DFT results

niobium tetratelluride (NbTe₄) [No. 15], Cu atom occupying a Nb lattice site, 1 in 6 by r2SCAN → substitution energy 2.61 eV
C₆Mn₂₃ [No. 225], Fe atom occupying a Mn lattice site (3-fold site), 1 in 23 by PBEsol (remark: doubtful) → substitution energy 0.20 eV
Al₂Ba₂CaP₄ [No. 2], Sc atom occupying a Ca lattice site, 1 in 4 by r2SCAN → substitution energy 0.22 eV
ordered CsNa₀.₅Li₀.₅Te [No. 115], Br atom occupying a Te lattice site, 1 in 8 by PET-OMAD-S (machine-learned potential) → substitution energy -0.85 eV
tetragonal strontium titanium oxide [No. 140], Re atom occupying a Sr lattice site, 1 in 8 by PBEsol → substitution energy 10.59 eV
magnesium iodide (MgI₂) [No. 156], S atom occupying an I lattice site (site 3 of 6), 1 in 24 by HSE06+D3(BJ) (remark: doubtful: it includes the strain energy of another functional's geometry) → substitution energy 1.97 eV
copper(I) tetracyanoborate (CuBC₄N₄) [No. 215], Ta atom occupying a Cu lattice site, 1 in 4 by SCAN+rVV10 (remark: doubtful: it includes the strain energy of another functional's geometry) → substitution energy 1.89 eV
PbTe₃Tl₄ [No. 140], Sb atom occupying a Te lattice site (8-fold site), 1 in 12 by r2SCAN+rVV10 (remark: doubtful: it includes the strain energy of another functional's geometry) → substitution energy 1.33 eV
K₂SbSe₄Y [No. 10], N atom occupying a Se lattice site (next to 1 Sb and 2 Y), 1 in 16 by PET-MAD-S 1.6 (machine-learned potential) → substitution energy 2.14 eV
MgNiZn11 [P-1], Ga substituting for Zn (next to 10 Zn), 1 in 22 by r2SCAN+rVV10 → substitution energy 0.31 eV
Bi₂O₆Sr [No. 162], S atom occupying an O lattice site, 1 in 18 by PBEsol → substitution energy 1.97 eV
NbIr4Al5 [P4/mmm], Cd substituting for Al (site 3 of 3), 1 in 20 by r2SCAN → substitution energy 2.76 eV
CaMoO₅Si [No. 15], Bi atom occupying a Si lattice site, 1 in 4 by HSE06 (remark: doubtful: the run may have ended in a false, metastable or unconverged electronic or spin state) → substitution energy 7.52 eV
antifluorite magnesium germanide [No. 225], Re atom occupying a Mg lattice site, 1 in 16 by LDA (remark: doubtful) → substitution energy 3.31 eV
ordered TaW₀.₅Mo₀.₅ [No. 225], vanadium atom occupying a Mo lattice site, 1 in 8 by optB88-vdW (remark: doubtful: it includes the strain energy of another functional's geometry) → substitution energy 0.36 eV
AlCu₂Se₂Te [No. 8], P atom occupying a Te lattice site, 1 in 6 by HSE06 (remark: doubtful: it includes the strain energy of another functional's geometry) → substitution energy 1.24 eV
Al₂RuSc₃ [No. 123], Fe atom occupying a Ru lattice site, 1 in 4 by SOGGA → substitution energy 0.99 eV
CdHg2Zn2Te5 [P1], Sn substituting for Zn (site 2 of 2), 1 in 6 by BLYP (remark: doubtful: it includes the strain energy of another functional's geometry) → substitution energy 0.83 eV
Ir₂Si₃Ti₃ [No. 63], Ag atom occupying an Ir lattice site, 1 in 12 by BEEF-vdW (remark: doubtful: it includes the strain energy of another functional's geometry) → substitution energy 2.36 eV
FrPbSb [No. 12], Bi atom occupying a Sb lattice site, 1 in 12 by PET-MAD-S 1.6 (machine-learned potential) → substitution energy 0.27 eV
AsBeGeP [No. 24], C atom occupying a P lattice site, 1 in 16 by HSE06 (remark: doubtful: it includes the strain energy of another functional's geometry) → substitution energy 3.03 eV
B₂MnRh₅Sc₂ [No. 127], vanadium atom occupying a Mn lattice site, 1 in 4 by PBEsol (remark: not the ground state) → substitution energy -0.45 eV
AlO₄Pt [No. 109], N atom occupying an O lattice site (next to 2 Al and 1 Pt), 1 in 16 by SevenNet-0 (machine-learned potential) → substitution energy 4.09 eV
Ti2Rh [I4/mmm], Lu substituting for Ti, 1 in 18 by PBEsol → substitution energy 1.06 eV